Calculated properties

W3VSe4Te4 (space group No. 25) was studied in r²SCAN+rVV10, where its a-axis lattice constant equals 3.429 Å, its cell length b equals 13.64 Å, its lattice parameter c equals 5.948 Å, its density equals 8.525 g/cm³ and its avg. NN distance r_NN equals 2.582 Å.
NaYSeTe (space group No. 24) (biaxially strained by +1.6% in the (001) plane) was studied in r²SCAN, where its a-axis lattice constant equals 7.623 Å, its cell length b equals 7.680 Å, its lattice parameter c equals 9.242 Å, its density equals 3.909 g/cm³, its avg. NN distance r_NN equals 2.846 Å and its shortest Te–neighbor distance in the first coordination shell equals 2.982 Å.